| Formula | Case | Functional | Remark | 0 K thermochemical limit for the reaction [eV] |
|---|---|---|---|---|
| gas-phase dissociative electron attachment e⁻ + GeH3(OMe) → GeH2(OMe)⁻ + H | - | r²SCAN-D4//ωB97X-D3(BJ) | not checked against measurements | 1.61 |
| gas-phase dissociative ionization e⁻ + Ge(CH2Ph)Cl3 → Ge(CH2Ph)Cl2⁺ + Cl + 2 e⁻ | - | r²SCAN-D4//ωB97X-D3(BJ) | not checked against measurements | 11.22 |
| gas-phase dissociative ionization e⁻ + 2-C5F8 → CF3CCCF2 + CF3⁺ + 2 e⁻ | parent molecule: octafluoro-2-pentyne | ωB97M-V//ωB97X-D3(BJ) | - | 12.53 |
| the gas-phase dissociative electron attachment e⁻ + AlMe2(nPr) → AlMe2 + nPr⁻ | - | CCSD(T)//ωB97X-D3(BJ) | not checked against measurements | 3.38 |
| gas-phase ion-pair formation e⁻ + CpH → Cp⁺ + H⁻ + e⁻ | parent molecule: cyclopentadiene | r²SCAN-D4//ωB97X-D3(BJ) | not checked against measurements | 10.77 |
| gas-phase EI fragmentation pathway NiHCl + e⁻ → NiH + Cl⁺ + 2e⁻ | - | B2GP-PLYP-D3(BJ)//ωB97X-D3(BJ) | not checked against measurements; spin-contaminated | 16.66 |
| gas-phase dissociative electron attachment e⁻ + CoMe(CO) → CoMe⁻ + CO | - | PBE0-D3(BJ)//ωB97X-D3(BJ) | not checked against measurements; a ground state's spin is unsure | 0.92 |
| gas-phase EI fragmentation pathway ZrCl₄(OH₂) + e⁻ → ZrCl₃(OH₂) + Cl⁺ + 2e⁻ | - | B2GP-PLYP-D3(BJ)//ωB97X-D3(BJ) | not checked against measurements | 17.70 |